Calculated properties

HSE06 run on AgCaGe2 (Pnma) finished: density of electronic states g(E) within roughly 0.4 eV on either side of the Fermi level = 0.207 states/eV per atom
r2SCAN run on Pd14NbSc (P4/mmm) finished: density of electronic states g(E) within roughly 0.4 eV on either side of the Fermi level = 0.921 states/eV per atom
PBEsol run on YRu2CP (C2/c), Sr substituting for Y, 1 in 6 finished: density of electronic states g(E) within roughly 0.4 eV on either side of the Fermi level = 0.387 states/eV per atom
r2SCAN+D3(BJ) run on NbSr6O8 (I4/mmm) finished: density of electronic states g(E) within roughly 0.4 eV on either side of the Fermi level = 0.429 states/eV per atom
r2SCAN run on Sn3IrCa3 (P-1), neutral V_Ca center (8-fold site), periodic cell with 28 atoms finished: density of electronic states g(E) within roughly 0.4 eV on either side of the Fermi level = 0.460 states/eV per atom
HSE06 run on Ca2TaPt3Si4 (C222), Ni substituting for Pt (4-fold site), 1 in 9 finished: density of electronic states g(E) within roughly 0.4 eV on either side of the Fermi level = 0.313 states/eV per atom
r2SCAN+D3(BJ)-ATM run on Ga9Hf2Sc (P4/mmm) finished: density of electronic states g(E) within roughly 0.4 eV on either side of the Fermi level = 0.318 states/eV per atom
HSE06 run on ordered Cu2Si0.25Ge0.75 (I4mm) finished: density of electronic states g(E) within roughly 0.4 eV on either side of the Fermi level = 0.254 states/eV per atom
rev-vdW-DF2 run on In3Au4Ba2Sb (C222), Cd_In center (5-fold site), 1 of 9 replaced finished: density of electronic states g(E) within roughly 0.4 eV on either side of the Fermi level = 0.507 states/eV per atom
r2SCAN run on Ni5InSe (P4/mmm), S substituting for Se, 1 in 4 finished: density of electronic states g(E) within roughly 0.4 eV on either side of the Fermi level = 0.575 states/eV per atom
r2SCAN+rVV10 run on MgSc6Ir5 (C2/m) finished: density of electronic states g(E) within roughly 0.4 eV on either side of the Fermi level = 0.332 states/eV per atom
HSE06 run on Ru6Hf2C (Fm-3m), neutral V_Hf center, periodic cell with 36 atoms finished: density of electronic states g(E) within roughly 0.4 eV on either side of the Fermi level = 0.694 states/eV per atom